Computed values

ScCr2Si2 [I4/mmm, #139] | TASK (remark: not the ground state; doubtful) | net spin moment 1.18 μB per atom
CrRuFe2 [P4/mmm, #123] | revTPSS (remark: doubtful) | net spin moment 0.47 μB per atom